With r2SCAN+rVV10 shifted to the HSE06 gap, we obtain for C16H28N6O16U2 (P-1) a refractive index at 589 nm in a direction 10° from the b axis of 1.69, a refractive index at 589 nm at 13° to the c axis of 1.74 and an index of refraction at 589 nm approximately perpendicular to the bc-plane of 1.80. With r2SCAN shifted to the HSE06 gap, we obtain for BaNb2V2O11 (barium niobium vanadium oxide) (R-3m) a RI at 589 nm (polarization ⊥ c) of 2.16 and a refractive index along the c axis at 589 nm of 2.15. Calculations on CsLuMnS3 (cesium lutetium manganese sulfide) (Cmcm) with r2SCAN+rVV10 shifted to the HSE06 gap yield a refractive index for 589 nm light polarised parallel to the a-axis of 2.33, a real part of the refractive index for E ∥ b at 589 nm of 2.14 and a refractive index along the c axis at 589 nm of 2.36. With r2SCAN shifted to the HSE06 gap, we obtain for Pb2Bi2O7 (lead bismuth oxide) (Cm) an index of refraction at 589 nm along a principal axis tilted 29° from a of 2.67, a real part of the refractive index for E ∥ b at 589 nm of 2.72 and a refractive index at 589 nm at 32° to the c axis of 2.74. With r2SCAN+rVV10 shifted to the HSE06 gap, we obtain for Fr2GaCl5 (francium gallium chloride) (I4mm) a RI at 589 nm (polarization ⊥ c) of 1.70 and a refractive index along the c axis at 589 nm of 1.67. Calculations on SrAgRhF6 (strontium silver rhodium fluoride) (P312) with r2SCAN shifted to the HSE06 gap yield a RI at 589 nm (polarization ⊥ c) of 1.61 and a refractive index along the c axis at 589 nm of 1.58. Calculations on NaGe3P3 (Pmc2_1) with r2SCAN shifted to the HSE06 gap yield a refractive index for 589 nm light polarised parallel to the a-axis of 3.49, a real part of the refractive index for E ∥ b at 589 nm of 3.33 and a refractive index along the c axis at 589 nm of 3.49. With r2SCAN shifted to the HSE06 gap+SOC, we obtain for Sr6Bi2SbP (P2_1/c) a real part of the refractive index for E ∥ b at 589 nm of 3.53, a refractive index along a* (λ = 589 nm) of 3.50 and a refractive index along the c axis at 589 nm of 3.66. With r2SCAN+rVV10 shifted to the HSE06 gap, we obtain for K4Ru2OCl10 (potassium μ-oxo-bis(pentachlororuthenate(IV))) (I4/mmm) a RI at 589 nm (polarization ⊥ c) of 1.96 and a refractive index along the c axis at 589 nm of 5.03. With r2SCAN shifted to the HSE06 gap, we obtain for KCrO3F (P1) a refractive index at 589 nm in a direction 51° from the b axis of 1.75, an index of refraction at 589 nm along a principal axis tilted 20° from a of 1.87 and a refractive index at 589 nm at 23° to the c axis of 1.97. Calculations on RbNaMgP2O7 (Pna21) with r2SCAN shifted to the HSE06 gap yield a refractive index for 589 nm light polarised parallel to the a-axis of 1.51, a real part of the refractive index for E ∥ b at 589 nm of 1.52 and a refractive index along the c axis at 589 nm of 1.51. With r2SCAN shifted to the HSE06 gap, we obtain for NiSi3P4 (I-42m) a RI at 589 nm (polarization ⊥ c) of 4.51 and a refractive index along the c axis at 589 nm of 4.86. With r2SCAN shifted to the HSE06 gap, we obtain for Sr7GeN6 (Pbcn) a refractive index for 589 nm light polarised parallel to the a-axis of 2.60, a real part of the refractive index for E ∥ b at 589 nm of 2.58 and a refractive index along the c axis at 589 nm of 2.59. Calculations on CsCaPuBr6 (cesium calcium plutonium bromide) (P-31c) with r2SCAN+rVV10 shifted to the HSE06 gap yield a RI at 589 nm (polarization ⊥ c) of 1.66 and a refractive index along the c axis at 589 nm of 1.65. Calculations on Pb8O5(AsO4)2 (C2/m) with r2SCAN shifted to the HSE06 gap yield an index of refraction at 589 nm along a principal axis tilted 43° from a of 2.26, a real part of the refractive index for E ∥ b at 589 nm of 2.27 and a refractive index at 589 nm at 35° to the c axis of 2.31. With r2SCAN shifted to the HSE06 gap, we obtain for Na4Au2SbP (Amm2) a refractive index for 589 nm light polarised parallel to the a-axis of 1.92, a real part of the refractive index for E ∥ b at 589 nm of 3.00 and a refractive index along the c axis at 589 nm of 4.25.